First-principles data

r2SCAN ΔSCF on r2SCAN+rVV10 geometries run on amorphous SiO2 with 4.1 OH per nm², surface O atom (bonded to H and Si, and to B of the adsorbate; donating an H bond to O; 0.2 Å below the adsorbate-free surface's top heavy atom) beside intact adsorbed BCl3, coverage 0.69 per nm² (remark: its lab check passed, but had no case like this; one small patch, and a learned potential made the glass; the surface is metastable, as it has a lower form) finished: O 1s core-electron binding energy (CEBE) from the adsorbate-free substrate's vacuum level on a scale anchored to one measured line = 539.69 eV, O 1s core-level shift with respect to the substrate line = 1.48 eV, initial-state component of the O 1s binding energy shift with respect to the substrate line = 1.44 eV, screening component of the substrate-referenced oxygen 1s binding-energy shift = 0.04 eV